Computed values

Formula, Case, Functional, Remark, Initial-state O 1s core-level shift (CLS) from the mean O binding energy in the defect-free film [eV], Initial-state O 1s core-level shift (CLS) from the same atom's binding energy in the pristine structure [eV]
InGaZnO4 quenched into the amorphous state at 270 K ps⁻¹, "O atom (bonded to 2 In, 1 Ga and 1 Zn; 3.00 Å from the defect) at interstitial H (charge +1; as a hydroxyl; nearest metals Zn at 2.6 Å, Ga at 2.7 Å, In at 2.7 Å, Zn at 2.7 Å and Zn at 2.8 Å)", r2SCAN, "not checked against measurements; a learned potential made the glass; without the cell's charged background, about 0.2 eV higher per unit of positive charge; with the core hole its sign may differ", 0.25, 0.00